LiPuZrSe4 (space group Imma, orthorhombic); r²SCAN+rVV10; Pu spin moment magnitude (with SOC) 4.56 μB; net spin moment μ_S from a spin-orbit calculation 4.84 μB per formula unit
EuPuF6 (space group Fm-3m); DFT (r2SCAN); Eu spin moment magnitude (with SOC) 6.26 μB; Pu spin moment magnitude (with SOC) 3.81 μB; net spin moment μ_S from a spin-orbit calculation 10.82 μB per formula unit
Rb3LiPu2S6 (space group C2/m, monoclinic); r²SCAN+rVV10; Pu spin moment magnitude (with SOC) 3.83 μB; net spin moment μ_S from a spin-orbit calculation 7.72 μB per formula unit
NaLi2NpO4 (space group Cm); DFT (r2SCAN); Np spin moment magnitude (with SOC) 1.54 μB
RhPt2Cu (space group P4/mmm, tetragonal); DFT (r2SCAN); Rh spin moment magnitude (with SOC) 1.02 μB; Pt spin moment magnitude (with SOC) 0.32 μB; net spin moment μ_S from a spin-orbit calculation 1.67 μB per formula unit
Li2NpPuF8 (space group I-4, tetragonal); DFT (r2SCAN); Np spin moment magnitude (with SOC) 3.36 μB; Pu spin moment magnitude (with SOC) 4.29 μB; net spin moment μ_S from a spin-orbit calculation 0.97 μB per formula unit
CsPuVSe4 (space group P21/m); r²SCAN+rVV10; Pu spin moment magnitude (with SOC) 4.70 μB; V spin moment magnitude (with SOC) 0.99 μB; net spin moment μ_S from a spin-orbit calculation 5.85 μB per formula unit
NpBeP (space group P63/mmc, hexagonal); DFT (r2SCAN); Np spin moment magnitude (with SOC) 3.41 μB
Sc2FePt (space group P4/mmm, tetragonal); DFT (r2SCAN); Sc spin moment magnitude (with SOC) 0.30 μB; Fe spin moment magnitude (with SOC) 2.49 μB; net spin moment μ_S from a spin-orbit calculation 1.36 μB per formula unit
MgTaF6 (space group C2/m); DFT (r2SCAN); Ta spin moment magnitude (with SOC) 0.38 μB; net spin moment μ_S from a spin-orbit calculation 0.96 μB per formula unit
Li2CuNpS4 (space group P2/m); DFT (r2SCAN); Cu spin moment magnitude (with SOC) 0.35 μB; Np spin moment magnitude (with SOC) 2.65 μB; S spin moment magnitude (with SOC) 0.12 μB
BiCu2O2(PO4) (space group Pnma, orthorhombic); DFT (r2SCAN); Cu spin moment magnitude (with SOC) 0.65 μB
NaBiCu2O4 (space group P4/nmm, tetragonal); r²SCAN+U; Cu spin moment magnitude (with SOC) 0.61 μB
AgAuCr2Se4 (space group P-6m2); DFT (r2SCAN); Cr spin moment magnitude (with SOC) 2.89 μB
Na2FeSnF6 (space group P1, triclinic); r²SCAN+U; Fe spin moment magnitude (with SOC) 3.46 μB; net spin moment μ_S from a spin-orbit calculation 4.00 μB per formula unit
CePuAl4 (space group F-43m); DFT (r2SCAN); Ce spin moment magnitude (with SOC) 0.84 μB; Pu spin moment magnitude (with SOC) 5.02 μB; net spin moment μ_S from a spin-orbit calculation 6.62 μB per formula unit
Ca6Fe2Sn7 (space group C2/m, monoclinic); DFT (r2SCAN); Fe spin moment magnitude (with SOC) 2.88 μB
ScCoSn (space group Pnma, orthorhombic); DFT (r2SCAN); Co spin moment magnitude (with SOC) 1.37 μB
Ti2At3Cl3 (space group P-62m, hexagonal); r²SCAN+rVV10; Ti spin moment magnitude (with SOC) 0.61 μB
Ti6IrGa (space group Pm-3); DFT (r2SCAN); Ti spin moment magnitude (with SOC) 0.46 μB; net spin moment μ_S from a spin-orbit calculation 3.79 μB per formula unit
HfTiTaNb (space group P4mm, tetragonal); DFT (r2SCAN); Ti spin moment magnitude (with SOC) 0.94 μB; Ta spin moment magnitude (with SOC) 0.27 μB
NiIrGa (space group Cm, monoclinic); DFT (r2SCAN); Ir spin moment magnitude (with SOC) 0.14 μB; net spin moment μ_S from a spin-orbit calculation 0.54 μB per formula unit
CoAlIrO6 (space group P-31c); r²SCAN+U; Co spin moment magnitude (with SOC) 2.62 μB; Ir spin moment magnitude (with SOC) 0.53 μB
Mn3CrSn2(PO4)6 (space group P1); r²SCAN+U; Cr spin moment magnitude (with SOC) 2.38 μB
Ba2NiFe10Sn2O22 (space group P-3m1, trigonal); r²SCAN+U; Ni spin moment magnitude (with SOC) 1.63 μB; net spin moment μ_S from a spin-orbit calculation 11.99 μB per formula unit
MgZrCoPt (space group F-43m, cubic); DFT (r2SCAN); Co spin moment magnitude (with SOC) 1.61 μB
Ba2EuPoO6 (space group C2/m, monoclinic); DFT (r2SCAN); Eu spin moment magnitude (with SOC) 6.02 μB
Tl3WBr2Cl6 (space group P-1, triclinic); r²SCAN+U+rVV10; W spin moment magnitude (with SOC) 0.65 μB; net spin moment μ_S from a spin-orbit calculation 0.97 μB per formula unit
Hf2MnGa3 (space group P63/mmc); DFT (r2SCAN); Mn spin moment magnitude (with SOC) 3.36 μB
CmHI2 (space group R3m, rhombohedral); r²SCAN+rVV10; Cm spin moment magnitude (with SOC) 6.22 μB
HfTi2Ge (space group Cmcm, orthorhombic); DFT (r2SCAN); Ti spin moment magnitude (with SOC) 0.60 μB
Ba2CrThTe7 (space group Pnma, orthorhombic); r²SCAN+rVV10; Cr spin moment magnitude (with SOC) 3.11 μB